Simulation summary

BiInSb2Te6 (No. 8); r2SCAN+D3(BJ); a-axis lattice constant: 20.86 Å; length of lattice vector b: 4.306 Å; unit-cell parameter c: 7.409 Å; ρ_calc: 6.704 g/cm3; ⟨d_NN⟩: 2.978 Å; conventional-cell β: 97.15 °
Ba2AlBiO6 (No. 225); HSE06 hybrid DFT; a-axis lattice constant: 8.096 Å; ρ_calc: 7.594 g/cm3; ⟨d_NN⟩: 2.151 Å
CuSi2P3 (No. 44); r2SCAN meta-GGA; a-axis lattice constant: 3.676 Å; length of lattice vector b: 11.02 Å; unit-cell parameter c: 5.273 Å; ρ_calc: 3.306 g/cm3; ⟨d_NN⟩: 2.234 Å
Mg2AsP7 (P1), -1% biaxial strain in the (001) plane; HSE06 hybrid DFT; a-axis lattice constant: 5.084 Å; length of lattice vector b: 5.149 Å; unit-cell parameter c: 7.642 Å; ρ_calc: 2.855 g/cm3; ⟨d_NN⟩: 2.273 Å; min. As–1NN distance: 2.287 Å
ZrIr2Co (C2/m); DFT (PBEsol); a-axis lattice constant: 5.464 Å; length of lattice vector b: 5.462 Å; unit-cell parameter c: 3.849 Å; ρ_calc: 15.46 g/cm3; ⟨d_NN⟩: 2.726 Å; average distance from Co to its 12 nearest neighbors: 2.728 Å
Ag2CdI4 (No. 121); HSE06 hybrid DFT; a-axis lattice constant: 6.612 Å; unit-cell parameter c: 12.79 Å; ρ_calc: 4.965 g/cm3; ⟨d_NN⟩: 2.832 Å
Ag2GeS2Te (No. 44); r2SCAN meta-GGA; a-axis lattice constant: 4.136 Å; length of lattice vector b: 12.02 Å; unit-cell parameter c: 6.104 Å; ρ_calc: 5.256 g/cm3; ⟨d_NN⟩: 2.390 Å; average distance from Ag to its 4 nearest neighbors: 2.612 Å
Mg2Cd2ZnS5 (Imm2); r2SCAN meta-GGA; a-axis lattice constant: 4.017 Å; length of lattice vector b: 4.019 Å; unit-cell parameter c: 28.55 Å; ρ_calc: 3.596 g/cm3; ⟨d_NN⟩: 2.440 Å